First-principles data

NH₂/NH-terminated amorphous Si₃N₄ (4.3 NH₂/nm², 4.3 NH/nm²), reaction N-H* + Ru(PhEt)(Et-chd) → N-Ru(Et-chd)(PhEt·H)* (Ru(PhEt)(Et-chd) = (1-ethyl-1,4-cyclohexadiene)(ethylbenzene)ruthenium) at a full inhibitor layer of acetylacetone (enol) (bound by Hacac + NH2* → C5H7O2* + NH3; 3.4 per nm²), less one molecule per cell,, 1.16 nm² supercell
functional: HSE06-D3(BJ)//r2SCAN+rVV10
remark: not checked against measurements; a higher saddle may lie on the way; its edge-sharing tetrahedra may be unusually reactive; one patch of a glass that a learned potential made; the slab has a lower form
energy of the transition state with respect to the separated reactants: 2.29 eV
ΔE‡ (from the adsorbed state): 3.13 eV
shift of the transition-state energy by the inhibitor, inhibited less uninhibited surface, each at its best site: 1.32 eV

amorphous HfO2 with 6.7 OH per nm², reaction O-H* + Ru(tmm)(CO)3 → O-Ru(CO)3(tmm·H)* (Ru(tmm)(CO)3 = tricarbonyl(trimethylenemethane)ruthenium) at a full inhibitor layer of butanethiol (bound by BuSH + OH* → C4H9S* + H2O; 3.3 per nm²), 1.19 nm² cell
functional: optB88-vdW//r2SCAN+rVV10
remark: not checked against measurements; from a constrained structure, not a true saddle; one patch of a glass that a learned potential made; the true top may be higher
energy of the transition state with respect to the separated reactants: 1.67 eV
ΔE‡ (from the adsorbed state): 2.51 eV
shift of the transition-state energy by the inhibitor, inhibited less uninhibited surface, each at its best site: 1.42 eV

amorphous SiO₂ surface with an OH density of 4.1 nm⁻², reaction O-H* + Hf(NMe2)4 → O-Hf(NMe2)3* + HNMe2 (Hf(NMe2)4 = tetrakis(dimethylamido)hafnium) at a full inhibitor layer of bis(dimethylamino)dimethylsilane (bound by SiMe2(NMe2)2 + H* → SiC4H12N* + C2H7N; 2.1 per nm²), less one molecule per cell,, 1.45 nm² supercell
functional: r2SCAN+rVV10
remark: not checked against measurements; from a constrained structure, not a true saddle; one patch of a glass that a learned potential made; the reference layer relaxed to a lower form; the slab has a lower form
energy of the transition state with respect to the separated reactants: -0.63 eV
ΔE‡ (from the adsorbed state): 0.14 eV

bare Ru(0001) surface, reaction Hf(MeCp)2Me(OMe) → C14H19HfO* + H* (by C-H scission; Hf(MeCp)2Me(OMe) = methoxo(methyl)bis(methylcyclopentadienyl)hafnium) at a full inhibitor layer of butanal (bound by butanal → C4H7O* + ½ H2; 3.8 per nm²), less one molecule per cell,, 1.57 nm² supercell
functional: r2SCAN+rVV10
remark: not checked against measurements
energy of the transition state with respect to the separated reactants: -0.06 eV
ΔE‡ (from the adsorbed state): 1.13 eV
shift of the transition-state energy by the inhibitor, inhibited less uninhibited surface, each at its best site: 2.27 eV
reaction energy to the adsorbed products, relative to the separated reactants: -0.63 eV

bare W(110) surface, reaction Hf(NEtMe)4 → C12H31HfN4* + H* (by C-H scission; Hf(NEtMe)4 = tetrakis(ethylmethylamido)hafnium) at a full inhibitor layer of acetic acid (bound by AcOH → C2H3O2* + ½ H2; 7.4 per nm²), less one molecule per cell,, 1.48 nm² supercell
functional: rev-vdW-DF2//r2SCAN+rVV10
remark: not checked against measurements; an unconfirmed saddle
energy of the transition state with respect to the separated reactants: 1.60 eV
ΔE‡ (from the adsorbed state): 2.08 eV
shift of the transition-state energy by the inhibitor, inhibited less uninhibited surface, each at its best site: 4.42 eV

amorphous Al₂O₃ surface with an OH density of 7.2 nm⁻², reaction O-H* + MoF6 → O-MoF5* + HF at a full inhibitor layer of bis(dimethylamino)dimethylsilane (bound by SiMe2(NMe2)2 + H* → SiC4H12N* + C2H7N; 1.8 per nm²), 1.11 nm² supercell
functional: r2SCAN+rVV10
remark: not checked against measurements; one patch of a glass that a learned potential made; the slab has a lower form; the top may be a constrained point on the way into the layer
energy of the transition state with respect to the separated reactants: -0.20 eV
shift of the transition-state energy by the inhibitor, inhibited less uninhibited surface, each at its best site: 1.05 eV

bare TiN(100) surface, reaction Ru(EtCp)2 → Ru(EtCp)* + EtCp* (Ru(EtCp)2 = bis(ethylcyclopentadienyl)ruthenium), 1.16 nm² supercell
functional: optB88-vdW//r2SCAN+rVV10
remark: r2SCAN+rVV10 missed its lab check on barriers; a structure isn't fully relaxed
energy of the transition state with respect to the separated reactants: 0.94 eV